Computed values

r²SCAN with HSE06's shift predicts that a-Ta0.5Ti0.32Bi0.18O2.16 (remark: a learned potential made the glass) has a calculated Tauc bandgap Eg of 4.07 eV and a refractive index at a wavelength of 633 nm of 2.261.